PbGe9Si2 (P3m1)
functional: PBEsol
E_form: 0.1 eV per atom

HfZrRuN3 (P3m1)
functional: PBEsol
second-order elastic constant C33: 433.5 GPa
second-order elastic constant C44: 189.5 GPa
isotropically averaged Drude plasma energy: 4.870 eV
ħω_p,ab: 4.576 eV
unscreened plasma frequency along c: 5.410 eV
directionally averaged resistivity–mean free path product: 12.36 10⁻¹⁶ Ω m²

Ba2Fe2Rh2BiAs3 (C2)
functional: LDA
density of electronic states g(E) within roughly 0.2 eV on either side of the Fermi level: 0.627 states/eV per atom

BeHg2Zn2Se5 (I-4m2)
functional: HSEsol
average volume per atom: 23 Å³ per atom